[DFT (r2SCAN)] amorphous InGaZnO4 (cooled at 270 K/ps), O atom (bonded to 1 Ga and 2 Zn; to 1 In, 1 Ga and 1 Zn without the defect; 3.23 Å from the defect) at an O vacancy holding one H (charge -1; as H on metal; the missing O was bonded to 2 In and 2 Zn; nearest metals Zn at 1.7 Å, Zn at 1.9 Å, In at 2.7 Å, In at 2.7 Å and Ga at 3.2 Å) (remark: such values missed their lab check; a learned potential made the glass; metals trap two of the electrons, and in HSE06 such forms are almost never as stable as charge +1; includes a lasting rearrangement of the glass): C_Q(¹⁷O) = 4.31 MHz, asymmetry parameter η of the electric field gradient tensor = 0.76